Computed values

r2SCAN run on low-density amorphous InGaZnO4 (5.24 g/cm³), In atom (bonded to 4 O; 3.29 Å from the defect) at interstitial H (charge -1; as H on metal; nearest metals Zn at 1.6 Å, Zn at 2.6 Å, Ga at 2.7 Å, Zn at 3.1 Å and In at 3.1 Å) (remark: such values missed their lab check, which had only other elements; a learned potential made the glass; usually not the lowest form at this charge) finished: ¹¹⁵In nuclear quadrupole coupling constant (C_Q) = 343 MHz, quadrupolar asymmetry = 0.89